Simulation summary

DFT (r2SCAN) run on La2Pt2Zn [P4/mbm] finished: occupation n_5d per La atom = 2.3, centre of gravity of the occupied La 5d states with respect to the Fermi energy = -2.77 eV, occupation n_4f per La atom = 0.2, centre of gravity of the occupied La 4f states with respect to the Fermi energy = -2.42 eV, occupation n_5d per Pt atom = 9.0, centre of gravity of the occupied Pt 5d states with respect to the Fermi energy = -3.38 eV
DFT (r2SCAN) run on Fe2Pt5Ga [Pbam] finished: occupation n_3d per Fe atom = 6.4, centre of gravity of the occupied Fe 3d states with respect to the Fermi energy = -4.15 eV, occupation n_5d per Pt atom = 9.0, centre of gravity of the occupied Pt 5d states with respect to the Fermi energy = -3.91 eV, occupation n_4s per Ga atom = 1.2, centre of gravity of the occupied Ga 4s states with respect to the Fermi energy = -8.22 eV
DFT (r2SCAN) run on KTaP2O6(P2O7) [P212121, orthorhombic] finished: occupation n_2p per O atom = 5.0, barycentre of the filled part of the O 2p band referenced to the valence band edge Ev = -2.87 eV
r2SCAN+rVV10 run on Na2Ga2Te3 [C2/m, monoclinic] finished: occupation n_4s per Ga atom = 1.1, barycentre of the filled part of the Ga 4s band referenced to the valence band edge Ev = -6.56 eV, occupation n_4p per Ga atom = 1.9, occupation n_5s per Te atom = 1.7, barycentre of the filled part of the Te 5s band referenced to the valence band edge Ev = -10.85 eV, occupation n_5p per Te atom = 4.6
DFT (r2SCAN) run on Sc4RuZnGa2 [R-3m, rhombohedral] finished: occupation n_4s per Ga atom = 1.3, centre of gravity of the occupied Ga 4s states with respect to the Fermi energy = -6.82 eV, occupation n_4p per Ga atom = 2.8, centre of gravity of the occupied Ga 4p states with respect to the Fermi energy = -2.42 eV
DFT (r2SCAN) run on Ag3Cr3TiS8 [Cm, monoclinic] finished: occupation n_4d per Ag atom = 9.8, barycentre of the filled part of the Ag 4d band referenced to the valence band edge Ev = -3.58 eV, occupation n_3d per Cr atom = 4.7, barycentre of the filled part of the Cr 3d band referenced to the valence band edge Ev = -2.28 eV, occupation n_3d per Ti atom = 2.6, barycentre of the filled part of the Ti 3d band referenced to the valence band edge Ev = -3.19 eV
r2SCAN+rVV10 run on Ba3GaSb3 [Pnma] finished: occupation n_5p per Ba atom = 6.0, barycentre of the filled part of the Ba 5p band referenced to the valence band edge Ev = -13.50 eV, occupation n_4s per Ga atom = 1.2, barycentre of the filled part of the Ga 4s band referenced to the valence band edge Ev = -6.71 eV, occupation n_4p per Ga atom = 2.2, occupation n_5s per Sb atom = 1.7
DFT (r2SCAN) run on RaSr2MgSi2O8 [P-3m1, trigonal] finished: occupation n_3p per Si atom = 0.9, barycentre of the filled part of the Si 3p band referenced to the valence band edge Ev = -3.61 eV, occupation n_2p per O atom = 5.3, barycentre of the filled part of the O 2p band referenced to the valence band edge Ev = -2.12 eV
DFT (r2SCAN) run on La2Pd3PtAl2 [P3m1, trigonal] finished: occupation n_5d per Pt atom = 9.0, centre of gravity of the occupied Pt 5d states with respect to the Fermi energy = -3.68 eV, occupation n_3p per Al atom = 2.0, centre of gravity of the occupied Al 3p states with respect to the Fermi energy = -3.01 eV
r2SCAN+rVV10 run on In12Sn2Bi7 [P-6] finished: occupation n_5p per Sn atom = 2.1, occupation n_6s per Bi atom = 1.8, centre of gravity of the occupied Bi 6s states with respect to the Fermi energy = -10.77 eV, occupation n_6p per Bi atom = 3.1, centre of gravity of the occupied Bi 6p states with respect to the Fermi energy = -2.81 eV
DFT (r2SCAN) run on Hf2NiPdCu2Ga2 [P-4m2, tetragonal] finished: occupation n_3d per Cu atom = 9.7, centre of gravity of the occupied Cu 3d states with respect to the Fermi energy = -3.61 eV, occupation n_4s per Ga atom = 1.1, centre of gravity of the occupied Ga 4s states with respect to the Fermi energy = -7.37 eV, occupation n_4p per Ga atom = 2.7, centre of gravity of the occupied Ga 4p states with respect to the Fermi energy = -3.38 eV
DFT (r2SCAN) run on Ba10Ge7O3 [P-6m2, hexagonal] finished: occupation n_2p per O atom = 5.3, centre of gravity of the occupied O 2p states with respect to the Fermi energy = -3.10 eV
r2SCAN+rVV10 run on CsZn2Br5 [P21/m] finished: occupation n_5p per Cs atom = 6.0, barycentre of the filled part of the Cs 5p band referenced to the valence band edge Ev = -6.38 eV, occupation n_3d per Zn atom = 10, barycentre of the filled part of the Zn 3d band referenced to the valence band edge Ev = -5.71 eV, occupation n_4p per Br atom = 5.6, barycentre of the filled part of the Br 4p band referenced to the valence band edge Ev = -1.42 eV
DFT (r2SCAN) run on Zr3Co4Ga2 [C2/m, monoclinic] finished: occupation n_4p per Ga atom = 2.6, centre of gravity of the occupied Ga 4p states with respect to the Fermi energy = -3.24 eV
DFT (r2SCAN) run on Cs2PoF6 [P-3m1, trigonal] finished: occupation n_5p per Cs atom = 6.0, barycentre of the filled part of the Cs 5p band referenced to the valence band edge Ev = -5.53 eV, occupation n_6p per Po atom = 1.3, barycentre of the filled part of the Po 6p band referenced to the valence band edge Ev = -4.46 eV, occupation n_2p per F atom = 5.7, barycentre of the filled part of the F 2p band referenced to the valence band edge Ev = -2.46 eV
DFT (r2SCAN) run on Li4P2O7 (lithium pyrophosphate) [P-1, triclinic] finished: occupation n_3p per P atom = 1.1, barycentre of the filled part of the P 3p band referenced to the valence band edge Ev = -4.69 eV, occupation n_2p per O atom = 5.1, barycentre of the filled part of the O 2p band referenced to the valence band edge Ev = -2.36 eV
DFT (r2SCAN) run on Rb2PbHgO4 [C2, monoclinic] finished: occupation n_5d per Hg atom = 9.7, barycentre of the filled part of the Hg 5d band referenced to the valence band edge Ev = -5.32 eV, occupation n_2p per O atom = 5.0, barycentre of the filled part of the O 2p band referenced to the valence band edge Ev = -1.56 eV
DFT (r2SCAN) run on Y2Ni4Ga3Sn [P-4m2, tetragonal] finished: occupation n_4p per Ga atom = 2.5, centre of gravity of the occupied Ga 4p states with respect to the Fermi energy = -2.91 eV, occupation n_5s per Sn atom = 1.3, centre of gravity of the occupied Sn 5s states with respect to the Fermi energy = -8.11 eV, occupation n_5p per Sn atom = 2.9, centre of gravity of the occupied Sn 5p states with respect to the Fermi energy = -3.60 eV
DFT (r2SCAN) run on Co3RhGa4 [Pmmm] finished: occupation n_3d per Co atom = 8.0, centre of gravity of the occupied Co 3d states with respect to the Fermi energy = -1.82 eV, occupation n_4d per Rh atom = 8.4, centre of gravity of the occupied Rh 4d states with respect to the Fermi energy = -3.24 eV, occupation n_4s per Ga atom = 1.0, centre of gravity of the occupied Ga 4s states with respect to the Fermi energy = -7.89 eV
DFT (r2SCAN) run on Y4AuPSe2 [P2/m, monoclinic] finished: occupation n_4d per Y atom = 2.1, centre of gravity of the occupied Y 4d states with respect to the Fermi energy = -3.00 eV, occupation n_5d per Au atom = 9.5, centre of gravity of the occupied Au 5d states with respect to the Fermi energy = -5.38 eV, occupation n_3p per P atom = 4.0, centre of gravity of the occupied P 3p states with respect to the Fermi energy = -3.08 eV
DFT (r2SCAN) run on CuAlCl4 (cuprous aluminum tetrachloride) [P-42c, tetragonal] finished: occupation n_3d per Cu atom = 9.9, barycentre of the filled part of the Cu 3d band referenced to the valence band edge Ev = -0.39 eV, occupation n_3p per Al atom = 1.5, occupation n_3p per Cl atom = 5.5, barycentre of the filled part of the Cl 3p band referenced to the valence band edge Ev = -4.12 eV
DFT (r2SCAN) run on BaCaTi2O6 [Amm2, orthorhombic] finished: occupation n_5p per Ba atom = 5.9, barycentre of the filled part of the Ba 5p band referenced to the valence band edge Ev = -10.53 eV, occupation n_3d per Ti atom = 2.0, barycentre of the filled part of the Ti 3d band referenced to the valence band edge Ev = -3.29 eV, occupation n_2p per O atom = 5.1, barycentre of the filled part of the O 2p band referenced to the valence band edge Ev = -2.43 eV
DFT (r2SCAN) run on LaAu3Sn2 [Immm, orthorhombic] finished: occupation n_5d per La atom = 2.2, centre of gravity of the occupied La 5d states with respect to the Fermi energy = -2.76 eV, occupation n_4f per La atom = 0.2, centre of gravity of the occupied La 4f states with respect to the Fermi energy = -2.37 eV, occupation n_5d per Au atom = 9.6, centre of gravity of the occupied Au 5d states with respect to the Fermi energy = -4.61 eV
DFT (r2SCAN) run on BaAuSn2Ge [I4mm, tetragonal] finished: occupation n_5p per Ba atom = 6.0, centre of gravity of the occupied Ba 5p states with respect to the Fermi energy = -14.19 eV, occupation n_5d per Au atom = 9.6, centre of gravity of the occupied Au 5d states with respect to the Fermi energy = -5.27 eV, occupation n_5s per Sn atom = 1.6, centre of gravity of the occupied Sn 5s states with respect to the Fermi energy = -7.17 eV
DFT (r2SCAN) run on HfZnGe2 [P4/nmm, tetragonal] finished: occupation n_5d per Hf atom = 3.3, centre of gravity of the occupied Hf 5d states with respect to the Fermi energy = -3.22 eV, occupation n_3d per Zn atom = 9.9, centre of gravity of the occupied Zn 3d states with respect to the Fermi energy = -8.44 eV, occupation n_4s per Ge atom = 1.4, centre of gravity of the occupied Ge 4s states with respect to the Fermi energy = -9.27 eV
r2SCAN+rVV10 run on InZrS2 [P3m1, trigonal] finished: occupation n_5s per In atom = 1.5, centre of gravity of the occupied In 5s states with respect to the Fermi energy = -4.28 eV, occupation n_5p per In atom = 1.3, occupation n_4d per Zr atom = 2.8, occupation n_3p per S atom = 4.6, centre of gravity of the occupied S 3p states with respect to the Fermi energy = -4.06 eV
DFT (r2SCAN) run on LaNiPt2 [R-3m, rhombohedral] finished: occupation n_5d per La atom = 2.2, centre of gravity of the occupied La 5d states with respect to the Fermi energy = -3.24 eV, occupation n_4f per La atom = 0.2, centre of gravity of the occupied La 4f states with respect to the Fermi energy = -2.37 eV, occupation n_3d per Ni atom = 8.8, centre of gravity of the occupied Ni 3d states with respect to the Fermi energy = -1.62 eV
DFT (r2SCAN) run on La2NiRh4Sb3 [P-4m2, tetragonal] finished: occupation n_5d per La atom = 2.2, centre of gravity of the occupied La 5d states with respect to the Fermi energy = -2.48 eV, occupation n_4f per La atom = 0.2, centre of gravity of the occupied La 4f states with respect to the Fermi energy = -1.85 eV, occupation n_3d per Ni atom = 8.8, centre of gravity of the occupied Ni 3d states with respect to the Fermi energy = -1.69 eV
r2SCAN+rVV10 run on KDy(C2O4)(SO4)·H2O [P21/c, monoclinic] finished: occupation n_3p per K atom = 6.0, barycentre of the filled part of the K 3p band referenced to the valence band edge Ev = -11.13 eV, occupation n_5d per Dy atom = 1.2, barycentre of the filled part of the Dy 5d band referenced to the valence band edge Ev = -4.23 eV, occupation n_1s per H atom = 0.4, barycentre of the filled part of the H 1s band referenced to the valence band edge Ev = -7.17 eV
DFT (r2SCAN) run on ordered Mg0.5Zn1.5Pd [C2/m, monoclinic] finished: occupation n_4d per Pd atom = 9.6, centre of gravity of the occupied Pd 4d states with respect to the Fermi energy = -3.19 eV, occupation n_3d per Zn atom = 10, centre of gravity of the occupied Zn 3d states with respect to the Fermi energy = -7.59 eV
DFT (r2SCAN) run on LaNi2Cu9 [I41/amd, tetragonal] finished: occupation n_5d per La atom = 2.4, centre of gravity of the occupied La 5d states with respect to the Fermi energy = -2.96 eV, occupation n_4f per La atom = 0.2, centre of gravity of the occupied La 4f states with respect to the Fermi energy = -2.43 eV, occupation n_3d per Ni atom = 9.0, centre of gravity of the occupied Ni 3d states with respect to the Fermi energy = -1.53 eV
r2SCAN+rVV10 run on C10H6Br6HgN2 [C2/m, monoclinic] finished: occupation n_5d per Hg atom = 10, barycentre of the filled part of the Hg 5d band referenced to the valence band edge Ev = -5.42 eV, occupation n_2p per C atom = 2.7, barycentre of the filled part of the C 2p band referenced to the valence band edge Ev = -5.60 eV, occupation n_2p per N atom = 3.5, barycentre of the filled part of the N 2p band referenced to the valence band edge Ev = -4.62 eV